## AuCu3-type In3Y, at the r2SCAN equilibrium geometry
r2SCAN + spin-orbit coupling + Boltzmann transport with a constant mean free path results
remark: the same calculation in r2SCAN missed its lab check
n_H(295 K) from the magnitude of the mean Hall coefficient: 7.89 ×10²² cm⁻³
Hall mobility per nanometre of carrier mean free path (T = 295 K): 0.694 cm²/Vs

## Cu4La5P4O4Cl2 (space group No. 139), at the r2SCAN equilibrium geometry
HSE06 + Boltzmann transport with a constant mean free path results
remark: the same calculation in r2SCAN missed its lab check; may not be converged; so anisotropic that a polycrystal's value can lie far from the mean; numerically unsure, as it hardly conducts in one direction
n_H(295 K) from the magnitude of the mean Hall coefficient: 0.0615 ×10²² cm⁻³

## Sc5Ge3 (space group No. 193), at the r2SCAN equilibrium geometry
LAK + Boltzmann transport with a constant mean free path results
remark: the same calculation in r2SCAN missed its lab check
n_H(295 K) from the magnitude of the mean Hall coefficient: 0.944 ×10²² cm⁻³
Hall mobility per nanometre of carrier mean free path (T = 295 K): 1.91 cm²/Vs

## B19 RhMo, r2SCAN-relaxed structure, b < a < c
PBEsol + Boltzmann transport with a constant mean free path results
remark: the same calculation in r2SCAN missed its lab check; the lattice has imaginary phonons at 295 K in one or more functionals
n_H(295 K) from the magnitude of the mean Hall coefficient: 4.28 ×10²² cm⁻³
Hall mobility per nanometre of carrier mean free path (T = 295 K): 2.28 cm²/Vs

## AgBiO3 (space group R-3), r2SCAN structure
r2SCAN + Boltzmann transport with a constant mean free path results
remark: this method missed its lab check; its Fermi surface is small, so slight doping could change this greatly
n_H(295 K) from the magnitude of the mean Hall coefficient: 0.140 ×10²² cm⁻³
Hall mobility per nanometre of carrier mean free path (T = 295 K): 2.36 cm²/Vs

## YIr4B4 (space group P42/n), r2SCAN structure
HSE06 + Boltzmann transport with a constant mean free path results
remark: the same calculation in r2SCAN missed its lab check; so anisotropic that a polycrystal's value can lie far from the mean
n_H(295 K) from the magnitude of the mean Hall coefficient: 0.346 ×10²² cm⁻³
Hall mobility per nanometre of carrier mean free path (T = 295 K): 5.52 cm²/Vs

## Li2BaMg2Ge2 (space group R-3m), r2SCAN structure
r2SCAN + spin-orbit coupling + Boltzmann transport with a constant mean free path results
remark: the same calculation in r2SCAN missed its lab check; its Fermi surface is small, so slight doping could change this greatly
n_H(295 K) from the magnitude of the mean Hall coefficient: 0.0608 ×10²² cm⁻³
Hall mobility per nanometre of carrier mean free path (T = 295 K): 3.44 cm²/Vs

## Ru3LaB2 (space group No. 191), at the r2SCAN equilibrium geometry
HSE06 + Boltzmann transport with a constant mean free path results
remark: the same calculation in r2SCAN missed its lab check
n_H(295 K) from the magnitude of the mean Hall coefficient: 6.76 ×10²² cm⁻³
Hall mobility per nanometre of carrier mean free path (T = 295 K): 0.875 cm²/Vs

## Lu3BC3 (space group No. 63), r2SCAN-relaxed structure, a < b < c
LAK + Boltzmann transport with a constant mean free path results
remark: the same calculation in r2SCAN missed its lab check
n_H(295 K) from the magnitude of the mean Hall coefficient: 1.23 ×10²² cm⁻³
Hall mobility per nanometre of carrier mean free path (T = 295 K): 0.805 cm²/Vs

## Sn6Au4K (space group No. 70), r2SCAN-relaxed structure, a < b < c
HSE06 + Boltzmann transport with a constant mean free path results
remark: the same calculation in r2SCAN missed its lab check; so anisotropic that a polycrystal's value can lie far from the mean
n_H(295 K) from the magnitude of the mean Hall coefficient: 0.749 ×10²² cm⁻³
Hall mobility per nanometre of carrier mean free path (T = 295 K): 3.20 cm²/Vs

## Au3Sr7 (space group No. 186), at the r2SCAN equilibrium geometry
r2SCAN + spin-orbit coupling + Boltzmann transport with a constant mean free path results
remark: the same calculation in r2SCAN missed its lab check
n_H(295 K) from the magnitude of the mean Hall coefficient: 2.44 ×10²² cm⁻³
Hall mobility per nanometre of carrier mean free path (T = 295 K): 0.579 cm²/Vs

## SrCdGe (space group Pnma), r2SCAN structure, axes b < a < c
PBEsol + Boltzmann transport with a constant mean free path results
remark: the same calculation in r2SCAN missed its lab check; the mean Hall coefficient's sign depends on the scattering that is assumed
n_H(295 K) from the magnitude of the mean Hall coefficient: 0.617 ×10²² cm⁻³
Hall mobility per nanometre of carrier mean free path (T = 295 K): 1.27 cm²/Vs

## AlLa3 (space group No. 221), at the r2SCAN equilibrium geometry
r2SCAN + spin-orbit coupling + Boltzmann transport with a constant mean free path results
remark: the same calculation in r2SCAN missed its lab check; the lattice has imaginary phonons at 295 K in one or more functionals
n_H(295 K) from the magnitude of the mean Hall coefficient: 5.62 ×10²² cm⁻³
Hall mobility per nanometre of carrier mean free path (T = 295 K): 0.940 cm²/Vs

## Al9Rh2 (space group No. 14), r2SCAN-relaxed structure, a < b < c
LAK + Boltzmann transport with a constant mean free path results
remark: the same calculation in r2SCAN missed its lab check
n_H(295 K) from the magnitude of the mean Hall coefficient: 1.30 ×10²² cm⁻³
Hall mobility per nanometre of carrier mean free path (T = 295 K): 1.87 cm²/Vs

## Ru4LaB4 (space group No. 86), at the r2SCAN equilibrium geometry
r2SCAN + Boltzmann transport with a constant mean free path results
remark: this method missed its lab check
n_H(295 K) from the magnitude of the mean Hall coefficient: 1.30 ×10²² cm⁻³
Hall mobility per nanometre of carrier mean free path (T = 295 K): 2.64 cm²/Vs

## Be2Ta3 (space group No. 127), at the r2SCAN equilibrium geometry
HSE06 + Boltzmann transport with a constant mean free path results
remark: the same calculation in r2SCAN missed its lab check
n_H(295 K) from the magnitude of the mean Hall coefficient: 4.93 ×10²² cm⁻³
Hall mobility per nanometre of carrier mean free path (T = 295 K): 1.32 cm²/Vs

## CdPtCa (space group No. 62), r2SCAN-relaxed structure, b < a < c
r2SCAN + spin-orbit coupling + Boltzmann transport with a constant mean free path results
remark: the same calculation in r2SCAN missed its lab check
n_H(295 K) from the magnitude of the mean Hall coefficient: 5.58 ×10²² cm⁻³
Hall mobility per nanometre of carrier mean free path (T = 295 K): 0.586 cm²/Vs

## D024 HfPt3 (space group P63/mmc), r2SCAN structure
LAK + Boltzmann transport with a constant mean free path results
remark: the same calculation in r2SCAN missed its lab check
n_H(295 K) from the magnitude of the mean Hall coefficient: 0.835 ×10²² cm⁻³
Hall mobility per nanometre of carrier mean free path (T = 295 K): 1.06 cm²/Vs

## Ca3Ir4Ge4 (space group I-43m), r2SCAN structure
LAK + Boltzmann transport with a constant mean free path results
remark: the same calculation in r2SCAN missed its lab check
n_H(295 K) from the magnitude of the mean Hall coefficient: 2.58 ×10²² cm⁻³
Hall mobility per nanometre of carrier mean free path (T = 295 K): 0.800 cm²/Vs

## rhodium ditelluride (space group No. 205), at the r2SCAN equilibrium geometry
PBEsol + Boltzmann transport with a constant mean free path results
remark: the same calculation in r2SCAN missed its lab check
n_H(295 K) from the magnitude of the mean Hall coefficient: 3.36 ×10²² cm⁻³
Hall mobility per nanometre of carrier mean free path (T = 295 K): 1.27 cm²/Vs

## Al2SrSi2 (space group No. 164), at the r2SCAN equilibrium geometry
PBEsol + Boltzmann transport with a constant mean free path results
remark: the same calculation in r2SCAN missed its lab check; the mean Hall coefficient's sign depends on the scattering that is assumed; so anisotropic that a polycrystal's value can lie far from the mean
n_H(295 K) from the magnitude of the mean Hall coefficient: 1.04 ×10²² cm⁻³
Hall mobility per nanometre of carrier mean free path (T = 295 K): 0.950 cm²/Vs

## Ni2LaSi2 (space group No. 139), at the r2SCAN equilibrium geometry
LAK + Boltzmann transport with a constant mean free path results
remark: the same calculation in r2SCAN missed its lab check
n_H(295 K) from the magnitude of the mean Hall coefficient: 8.29 ×10²² cm⁻³
Hall mobility per nanometre of carrier mean free path (T = 295 K): 0.656 cm²/Vs

## parkerite-type Bi2Ni3Se2, crystal structure from r²SCAN, lattice constants ordered c < b < a
PBEsol + Boltzmann transport with a constant mean free path results
remark: the same calculation in r2SCAN missed its lab check
n_H(295 K) from the magnitude of the mean Hall coefficient: 21.8 ×10²² cm⁻³
Hall mobility per nanometre of carrier mean free path (T = 295 K): 0.129 cm²/Vs

## Pt5Ti3 (space group No. 72), r²SCAN meta-GGA geometry, axes labelled b, c, a from longest to shortest
r2SCAN + Boltzmann transport with a constant mean free path results
remark: this method missed its lab check
n_H(295 K) from the magnitude of the mean Hall coefficient: 3.75 ×10²² cm⁻³
Hall mobility per nanometre of carrier mean free path (T = 295 K): 0.805 cm²/Vs

## GaIr5Mg2B2 (space group No. 127), at the r2SCAN equilibrium geometry
HSE06 + Boltzmann transport with a constant mean free path results
remark: the same calculation in r2SCAN missed its lab check
n_H(295 K) from the magnitude of the mean Hall coefficient: 2.50 ×10²² cm⁻³
Hall mobility per nanometre of carrier mean free path (T = 295 K): 1.37 cm²/Vs

## gamma''-NbNi3 (space group I4/mmm), r2SCAN structure
r2SCAN + spin-orbit coupling + Boltzmann transport with a constant mean free path results
remark: the same calculation in r2SCAN missed its lab check
n_H(295 K) from the magnitude of the mean Hall coefficient: 6.79 ×10²² cm⁻³
Hall mobility per nanometre of carrier mean free path (T = 295 K): 0.686 cm²/Vs

## Al2CuIr (space group No. 67), r²SCAN meta-GGA geometry, axes labelled b, c, a from longest to shortest
r2SCAN + Boltzmann transport with a constant mean free path results
remark: this method missed its lab check; the bands' parts of the mean Hall coefficient nearly cancel, so unequal scattering could change even its sign; so anisotropic that a polycrystal's value can lie far from the mean
n_H(295 K) from the magnitude of the mean Hall coefficient: 1.89 ×10²² cm⁻³
Hall mobility per nanometre of carrier mean free path (T = 295 K): 0.439 cm²/Vs

## IrLi (space group No. 187), at the r2SCAN equilibrium geometry
HSE06 + Boltzmann transport with a constant mean free path results
remark: the same calculation in r2SCAN missed its lab check; so anisotropic that a polycrystal's value can lie far from the mean; numerically unsure, as it hardly conducts in one direction
n_H(295 K) from the magnitude of the mean Hall coefficient: 2.12 ×10²² cm⁻³

## Au2LaSi2 (space group No. 139), at the r2SCAN equilibrium geometry
r2SCAN + Boltzmann transport with a constant mean free path results
remark: this method missed its lab check
n_H(295 K) from the magnitude of the mean Hall coefficient: 1.83 ×10²² cm⁻³
Hall mobility per nanometre of carrier mean free path (T = 295 K): 1.98 cm²/Vs

## monoclinic niobium ditelluride, r2SCAN-relaxed structure, b < c < a
r2SCAN + spin-orbit coupling + Boltzmann transport with a constant mean free path results
remark: the same calculation in r2SCAN missed its lab check; without dispersion, so weakly bound layers or chains may lie too far apart; so anisotropic that a polycrystal's value can lie far from the mean
n_H(295 K) from the magnitude of the mean Hall coefficient: 1.19 ×10²² cm⁻³
Hall mobility per nanometre of carrier mean free path (T = 295 K): 1.13 cm²/Vs

## maldonite (BiAu2), at the r2SCAN equilibrium geometry
PBEsol + Boltzmann transport with a constant mean free path results
remark: the same calculation in r2SCAN missed its lab check
n_H(295 K) from the magnitude of the mean Hall coefficient: 2.69 ×10²² cm⁻³
Hall mobility per nanometre of carrier mean free path (T = 295 K): 0.942 cm²/Vs

## Rh3LuB2 (space group No. 191), at the r2SCAN equilibrium geometry
r2SCAN + Boltzmann transport with a constant mean free path results
remark: this method missed its lab check; may not be converged; the bands' parts of the mean Hall coefficient nearly cancel, so unequal scattering could change even its sign; so anisotropic that a polycrystal's value can lie far from the mean
n_H(295 K) from the magnitude of the mean Hall coefficient: 3.92 ×10²² cm⁻³
Hall mobility per nanometre of carrier mean free path (T = 295 K): 1.27 cm²/Vs